{"compound": "interstitial O at the interfaces of SiO2 with both polar surfaces of 4H-SiC", "system": "3.1 Å into the amorphous SiO2 from interface 1, the Si face, (0001), of 4H-SiC against SiO2, bonded to 1 O + 1 Si at charge 0, bonded to 2 Si at charge -2", "method": "HISS", "remark": "one site in one model; a metastable level in HSE06; the same calculation in HSE06 missed its lab check", "transition level above valence band of 4H-SiC (0/-1) [eV]": 2.20, "transition level above valence band of 4H-SiC (-1/-2) [eV]": 1.38}